Calculated properties

At the r2SCAN+rVV10 level, Cs2SrI2Cl2 in I4/mmm shows a net magnetization of 0.00 Bohr magnetons per atom.
At the scattering in proportion to the density of states in PBEsol with spin-orbit coupling level, the calcium terbium bismuth telluride CaTbBiTe in P4/mmm (temperature: 300) shows a Seebeck coefficient α (no doping, 300 K, 1/τ ∝ DOS) of -28 μV K⁻¹.
According to a learned potential, at 300 K with vibrations, on a structure that the potential relaxed and DFT didn't, the sodium magnesium bismuth antimonide Na4Mg4Bi3Sb in Pmc21 has a vibrationally corrected equilibrium volume at 300 K (machine learning interatomic potential) of 27.38 Å³ per atom.
According to r2SCAN+rVV10, the sodium strontium arsenide NaSrAs in Pnma has a static dielectric constant ε0 of 15.3.
According to r2SCAN+rVV10, the bismuth platinum selenide BiPtSe in P213 has a cell volume per atom of 22.6 Å³ per atom.
At the r²SCAN level, Si2B3O4N3 in P1 (non-spin-polarized) shows a ΔEf of -2.16 eV atom⁻¹.
According to r2SCAN+rVV10, the thallium copper selenide TlCuSe in P4/nmm has a density of 8.61 g/cm3, an E_compound − E_competing phases of 26 meV per atom and a cohesive energy per atom of 3.35 eV atom⁻¹.
At the HSE level, edgarbaileyite (Hg6Si2O7) shows a calculated band gap of 2.36 eV.
According to r2SCAN+rVV10, LiScTe2 in P-3m1 has a net magnetization of 0.00 Bohr magnetons per atom.
According to HSE, Sb16O23 in P-421m has a calculated band gap of 2.86 eV.
According to r²SCAN, alpha-Ca(BH4)2 in Fddd has a net magnetization of 0.00 Bohr magnetons per atom.
According to r²SCAN, La2O2(CN2) in Cmce has a net magnetization of 0.00 Bohr magnetons per atom.